GaAl3N4 (C2/m, #12) (-3% biaxial strain in the (001) plane) was studied in PET-OMat-S (machine-learned potential), where its volume per atom equals 8 Å³/atom.